1. diamond-cubic germanium (space group Fd-3m), pair made of sulfur on a lattice site and a germanium vacancy (S_Ge–Va_Ge), at the measured lattice, charge -1, spin 1/2, about Cs symmetry, nucleus: Ge with 3 Ge at 2.48 to 2.53 Å, with the most spin, mean of 2 alike: HSE06 (remark: probably depends on the cell's size; sensitive to the k-mesh; the isotropic part lacks core polarization) a_iso(⁷³Ge) -188 MHz, ⁷³Ge dipolar hyperfine constant T (A∥ = a_iso + 2T) -6.71 MHz